Simulation summary

RPBE//rev-vdW-DF2 run on *N(CH₃)₂ → *CH₃NCH₂ + *H over Ru(0001) finished: activation barrier relative to the adsorbed reactant = 0.46 eV
optB88-vdW//rev-vdW-DF2 run on reaction Mo((CH3)3CN)2(N(CH3)2)2* → Mo((CH3)3CN)(N(CH3)2)2* + (CH3)3CN* on Mo(110) precovered with 9.1 O per nm², 1.75 nm² cell (remark: the same calculation in rev-vdW-DF2 missed its lab check on clean surfaces' barriers; the layer rearranges into a higher form than its reference, and a lower one may exist) finished: activation barrier relative to the adsorbed reactant = 0.38 eV
r²SCAN+rVV10//rev-vdW-DF2 run on *CHCHCHC → *CCHCHC + *H over Rh(211) (remark: the same calculation in rev-vdW-DF2 missed its lab check; the slab's lower magnetic state isn't used) finished: activation barrier relative to the adsorbed reactant = 0.77 eV
RPBE//rev-vdW-DF2 run on reaction IrO(chd)* → Ir(chd)* + O* on Ir(211), chd: 1,3-cyclohexadiene (remark: the saddle has no imaginary mode on a rigid slab) finished: activation barrier relative to the adsorbed reactant = 0.41 eV